DFT results

| formula | space group | system | functional | workfunction [eV] |
|---|---|---|---|---|
| intermetallic SrYPt2 | No. 59 | (001) facet | DFT (r2SCAN) | 2.03 |
| intermetallic Ba8Ga3 | No. 12 | (111) facet | r²SCAN+rVV10 | 2.41 |
| intermetallic YRh2 | No. 194 | (10-12) facet | DFT (r2SCAN) | 3.41 |
| intermetallic TaNb2Re3 | No. 164 | (10-14) facet | DFT (r2SCAN) | 4.04 |